First-principles data

According to r²SCAN ΔSCF on r²SCAN+rVV10 geometries, a surface Mo atom (bonded to 2 O and 10 Mo, and to Cl of the adsorbate; 1.1 Å below the adsorbate-free surface's top heavy atom) beside reacted SiCl4 (split into Cl3Si (on O) and Cl (on Mo)) on Mo(110)-(2×1) with 0.5 ML of O in threefold hollow sites (areal coverage of 0.89 per square nanometer) (remark: its lab check passed, but had no case like this; other products may be lower) has a Mo 3d5/2 core-level binding energy (CLBE, Fermi-level reference, aligned to one measured peak) of 228.30 eV, a Mo 3d5/2 binding energy shift relative to the substrate peak of 0.41 eV, an initial-state term of ΔEB(Mo 3d5/2) relative to the substrate line of 0.56 eV and a final-state relaxation term in BE(Mo 3d5/2) − BE(substrate Mo 3d5/2) of -0.15 eV.